DFT results

formula & space group & case & functional & remark & result \\
\hline
Ag2Zn2AlGaTe6 & P1 & - & TASK & doubtful & directional harmonic mean hole mass ⟨1/m$_{h}$*⟩⁻¹ 0.652 m_e \\
orthorhombic As$_{2}$S$_{3}$ & Pnma & - & rev-vdW-DF2 & - & directional harmonic mean hole mass ⟨1/m$_{h}$*⟩⁻¹ 0.814 m_e \\
cubic Cs$_{3}$F$_{6}$Lu & Fm-3m & - & DFT-PBEsol & doubtful & directional harmonic mean hole mass ⟨1/m$_{h}$*⟩⁻¹ 3.570 m_e \\
monoclinic CsSe$_{2}$Ti & C2/c & - & DFT (r2SCAN) & doubtful & directional harmonic mean hole mass ⟨1/m$_{h}$*⟩⁻¹ 3.999 m_e \\
monoclinic CoGa$_{2}$O$_{6}$Sr$_{2}$ & C2/m & - & DFT (r2SCAN) & doubtful & directional harmonic mean hole mass ⟨1/m$_{h}$*⟩⁻¹ 6.529 m_e \\
orthorhombic AgC$_{4}$N$_{3}$ & Ima2 & 6 GPa & rev-vdW-DF2 & doubtful & directional harmonic mean hole mass ⟨1/m$_{h}$*⟩⁻¹ 1.695 m_e \\
rhombohedral I$_{6}$In$_{2}$Zr & R-3 & - & DFT (LDA) & doubtful & directional harmonic mean hole mass ⟨1/m$_{h}$*⟩⁻¹ 0.508 m_e \\
orthorhombic CaO$_{4}$SrTi & Cmcm & at the lattice parameters of SrCaGeO$_{4}$ & EV93 & doubtful & directional harmonic mean hole mass ⟨1/m$_{h}$*⟩⁻¹ 1.466 m_e \\
tetragonal MgPb$_{4}$Se$_{2}$Te$_{3}$ & I4mm & - & r²SCAN+rVV10 & doubtful & directional harmonic mean hole mass ⟨1/m$_{h}$*⟩⁻¹ 0.200 m_e \\
triclinic F$_{4}$P & P1 & - & rev-vdW-DF2 & doubtful & directional harmonic mean hole mass ⟨1/m$_{h}$*⟩⁻¹ 6.506 m_e \\
C4H10N12O8 & C2/c & - & r²SCAN+D3(BJ) & doubtful: the k-points may have missed a band edge, or a crossing of bands & directional harmonic mean hole mass ⟨1/m$_{h}$*⟩⁻¹ 2.429 m_e \\
tetragonal Al$_{2}$LaO$_{6}$Sc & P4/mmm & - & DFT (LDA) & - & directional harmonic mean hole mass ⟨1/m$_{h}$*⟩⁻¹ 0.743 m_e \\
rhombohedral C$_{2}$NiO$_{6}$Pb & R-3m & - & DFT-PBEsol & - & directional harmonic mean hole mass ⟨1/m$_{h}$*⟩⁻¹ 3.074 m_e; highest spin magnetic moment among all atomic sites 1.602 μB \\
B1 AlN & - & - & rSCAN & - & directional harmonic mean hole mass ⟨1/m$_{h}$*⟩⁻¹ 0.573 m_e \\
SnGe4Se3Te2 & I4mm & - & LAK & - & directional harmonic mean hole mass ⟨1/m$_{h}$*⟩⁻¹ 0.079 m_e \\
trigonal CdSe$_{2}$TeZn$_{2}$ & P3m1 & at the lattice parameters of MgZn$_{2}$Se$_{2}$Te & TASK & - & directional harmonic mean hole mass ⟨1/m$_{h}$*⟩⁻¹ 0.402 m_e \\